Calculated properties

| formula | space group | theory | remark | formation energy from the elements [eV/atom] |
|---|---|---|---|---|
| SnPtMo2S8 | #187 | MACE-MPA-0 (machine-learned potential) | doubtful: it includes the strain energy of another functional's geometry | -0.35 |